DFT results

Calculations on Cl⁺ fragment ion production via e⁻ + AsCl2(SH) → AsCl(SH) + Cl⁺ + 2e⁻ in the gas phase with r2SCAN-D4//ωB97X-D3(BJ) (remark: not checked against measurements) yield a thermochemical onset at 0 K of 16.17 eV. Calculations on Heusler InNi2Sc with r2SCAN+SOC (remark: not checked against measurements) yield a spin-summed Fermi surface area of 33.2 Å⁻², a vF (Fermi-surface average) of 5.38 ×10⁵ m/s and a N(EF) of 0.586 states/(eV atom). With RPA@PBEsol//r2SCAN+rVV10, we obtain for NH2/(2×1)-O/Mo(110) with half a monolayer of threefold-site O (non-dissociative adsorption, θ = 0.89 nm⁻²) (remark: not checked against measurements) an Ead (negative values indicate attraction to the surface) of -3.32 eV. Calculations on Al(CH3CH(CH2)CH3)(acac) adsorbed on Al/Ir-terminated IrAl(110) (acac: acetylacetonate) with rev-vdW-DF2 yield a net Bader charge of the adsorbate of -0.48 e, a work function change upon adsorption at one adsorbate per 1.79 nm² of -0.50 eV and a top harmonic vibrational frequency of the adsorbed species of 3030 cm⁻¹.